According to r2SCAN meta-GGA, Sc<sub>3</sub>IrIn<sub>2</sub>Al<sub>3</sub> (P-62m) has an electric field gradient V<sub>zz</sub> at Ir of -11.7 ×10²¹ V/m² and an Ir-site field-gradient asymmetry parameter of 0.00.
At the r2SCAN+rVV10 level, Sn<sub>3</sub>IrS<sub>8</sub> (R-3m) shows an electric field gradient V<sub>zz</sub> at Ir of 6.43 ×10²¹ V/m², an Ir-site field-gradient asymmetry parameter of 0.00, an Ir quadrupolar coupling constant C<sub>Q</sub> (absolute value) of 127 MHz and an Ir NQR frequency ν<sub>NQR</sub> (highest line) of 63.4 MHz.
At the r2SCAN meta-GGA level, VRuRhIr (Pmmm) shows an electric field gradient V<sub>zz</sub> at Ru of 1.25 ×10²¹ V/m².
At the r2SCAN meta-GGA level, SrF<sub>3</sub> (Cmcm) shows an electric field gradient V<sub>zz</sub> at Sr of 4.87 ×10²¹ V/m², a Sr-site field-gradient asymmetry parameter of 0.51, a Sr quadrupolar coupling constant C<sub>Q</sub> (absolute value) of 36.0 MHz and a Sr NQR frequency ν<sub>NQR</sub> (highest line) of 5.86 MHz.
According to r2SCAN meta-GGA, Ba<sub>2</sub>AuGa<sub>3</sub>Ge<sub>4</sub> (P-4m2) has an electric field gradient V<sub>zz</sub> at Au of -5.78 ×10²¹ V/m² and an Au-site field-gradient asymmetry parameter of 0.00.
At the r2SCAN meta-GGA level, CeAgPb (P6<sub>3</sub>mc) shows an electric field gradient V<sub>zz</sub> at Ag of 2.52 ×10²¹ V/m², an Ag-site field-gradient asymmetry parameter of 0.00, an electric field gradient V<sub>zz</sub> at Pb of 11.7 ×10²¹ V/m² and a Pb-site field-gradient asymmetry parameter of 0.01.
At the r2SCAN meta-GGA level, Ba<sub>4</sub>Rh<sub>2</sub>In<sub>3</sub> (C2/m) shows an electric field gradient V<sub>zz</sub> at Rh of 9.52 ×10²¹ V/m² and a Rh-site field-gradient asymmetry parameter of 0.61.
According to r2SCAN meta-GGA, CaIrInGa (Cmc21) has an electric field gradient V<sub>zz</sub> at Ir of 9.55 ×10²¹ V/m² and an Ir-site field-gradient asymmetry parameter of 0.17.
At the r2SCAN+U level, CuHgPuO<sub>5</sub> (C2/c) shows an electric field gradient V<sub>zz</sub> at Hg of -58.9 ×10²¹ V/m² and a Hg-site field-gradient asymmetry parameter of 0.43.
According to r2SCAN+rVV10, Tl4HgF4 (I4/m) has an electric field gradient V<sub>zz</sub> at Hg of 2.09 ×10²¹ V/m², a Hg-site field-gradient asymmetry parameter of 0.00, a Hg quadrupolar coupling constant C<sub>Q</sub> (absolute value) of 19.5 MHz and a Hg NQR frequency ν<sub>NQR</sub> (highest line) of 9.76 MHz.
According to r2SCAN meta-GGA, Y<sub>2</sub>IrPdC (P4/mmm) has an electric field gradient V<sub>zz</sub> at Ir of -75.7 ×10²¹ V/m², an Ir-site field-gradient asymmetry parameter of 0.00, an Ir quadrupolar coupling constant C<sub>Q</sub> (absolute value) of 1494 MHz and an Ir NQR frequency ν<sub>NQR</sub> (highest line) of 747 MHz.
According to r2SCAN meta-GGA, La2Ir2Sn (Immm) has an electric field gradient V<sub>zz</sub> at Ir of 25.3 ×10²¹ V/m² and an Ir-site field-gradient asymmetry parameter of 0.72.
At the r2SCAN meta-GGA level, Ir<sub>2</sub>Cu<sub>3</sub> (R-3m) shows an electric field gradient V<sub>zz</sub> at Ir of 4.48 ×10²¹ V/m², an Ir-site field-gradient asymmetry parameter of 0.00, an Ir quadrupolar coupling constant C<sub>Q</sub> (absolute value) of 88.4 MHz and an Ir NQR frequency ν<sub>NQR</sub> (highest line) of 44.2 MHz.
According to r2SCAN meta-GGA, Hg<sub>2</sub>Tl<sub>6</sub>Sb (P-62m) has an electric field gradient V<sub>zz</sub> at Hg of 7.26 ×10²¹ V/m², a Hg-site field-gradient asymmetry parameter of 0.00, a Hg quadrupolar coupling constant C<sub>Q</sub> (absolute value) of 68.0 MHz and a Hg NQR frequency ν<sub>NQR</sub> (highest line) of 34.0 MHz.
At the r2SCAN meta-GGA level, DyOsB<sub>2</sub> (Pnma) shows an electric field gradient V<sub>zz</sub> at Os of 16.5 ×10²¹ V/m², an Os-site field-gradient asymmetry parameter of 0.74, an Os quadrupolar coupling constant C<sub>Q</sub> (absolute value) of 343 MHz, an Os NQR frequency ν<sub>NQR</sub> (highest line) of 186 MHz and an electric field gradient V<sub>zz</sub> at B of 0.33 ×10²¹ V/m².
At the r2SCAN meta-GGA level, Y3AgGa (Cmcm) shows an electric field gradient V<sub>zz</sub> at Ag of -1.95 ×10²¹ V/m², an Ag-site field-gradient asymmetry parameter of 0.33, an electric field gradient V<sub>zz</sub> at Ga of -0.30 ×10²¹ V/m², a Ga-site field-gradient asymmetry parameter of 0.38, a Ga quadrupolar coupling constant C<sub>Q</sub> (absolute value) of 1.26 MHz and a Ga NQR frequency ν<sub>NQR</sub> (highest line) of 0.645 MHz.
According to r2SCAN meta-GGA, TiAu<sub>3</sub>Zn<sub>5</sub> (P6<sub>3</sub>/mcm) has an electric field gradient V<sub>zz</sub> at Au of -21.2 ×10²¹ V/m² and an Au-site field-gradient asymmetry parameter of 0.55.
At the r2SCAN meta-GGA level, RhIr<sub>2</sub>Si<sub>2</sub> (P-3m1) shows an electric field gradient V<sub>zz</sub> at Ir of 2.80 ×10²¹ V/m², an Ir-site field-gradient asymmetry parameter of 0.00, an Ir quadrupolar coupling constant C<sub>Q</sub> (absolute value) of 55.2 MHz and an Ir NQR frequency ν<sub>NQR</sub> (highest line) of 27.6 MHz.
According to r2SCAN meta-GGA, Cs<sub>5</sub>Au<sub>4</sub>At (I4/m) has an electric field gradient V<sub>zz</sub> at Au of 0.74 ×10²¹ V/m², an Au-site field-gradient asymmetry parameter of 0.42, an Au quadrupolar coupling constant C<sub>Q</sub> (absolute value) of 9.85 MHz and an Au NQR frequency ν<sub>NQR</sub> (highest line) of 5.07 MHz.
According to r2SCAN meta-GGA, Pd<sub>4</sub>AuHgAs (P4/mmm) has an electric field gradient V<sub>zz</sub> at Au of -4.19 ×10²¹ V/m², an Au-site field-gradient asymmetry parameter of 0.00, an Au quadrupolar coupling constant C<sub>Q</sub> (absolute value) of 55.5 MHz, an Au NQR frequency ν<sub>NQR</sub> (highest line) of 27.7 MHz, an electric field gradient V<sub>zz</sub> at Hg of -2.06 ×10²¹ V/m² and a Hg-site field-gradient asymmetry parameter of 0.00.
According to r2SCAN meta-GGA, MnAu<sub>2</sub>Zn<sub>8</sub> (Immm) has an electric field gradient V<sub>zz</sub> at Au of 13.3 ×10²¹ V/m² and an Au-site field-gradient asymmetry parameter of 0.06.
At the r2SCAN meta-GGA level, BaIrN (P4<sub>2</sub>/mmc) shows an electric field gradient V<sub>zz</sub> at Ir of -56.1 ×10²¹ V/m² and an Ir-site field-gradient asymmetry parameter of 0.13.
According to r2SCAN+rVV10, LaAuSnS (R-3m) has an electric field gradient V<sub>zz</sub> at Au of 5.74 ×10²¹ V/m² and an Au-site field-gradient asymmetry parameter of 0.00.
At the r2SCAN meta-GGA level, Pd<sub>12</sub>CuAu<sub>6</sub> (R-3) shows an electric field gradient V<sub>zz</sub> at Au of -1.03 ×10²¹ V/m² and an Au-site field-gradient asymmetry parameter of 0.86.